First-principles data

## monoclinic Zn<sub>2</sub>Cd<sub>2</sub>SeTe<sub>3</sub> (space group C2, No. 5), at the lattice parameters of Zn<sub>2</sub>Cd<sub>2</sub>STe<sub>3</sub>
r²SCAN0 results
calculated band-gap energy: 2.7 eV

## cubic Cs<sub>2</sub>AgPbF<sub>6</sub> (space group Fm-3m, No. 225)
DFT (r2SCAN) results
V/N: 20 Å³ per atom